Simulation summary

1. Ca3 O12 Sr1 Zr4 [Pm]: DFT-HSE06 (remark: doubtful: it includes the strain energy of another functional's geometry) mixing energy relative to SrZrO3 and CaZrO3 in the Pnma structure 6.691 meV per atom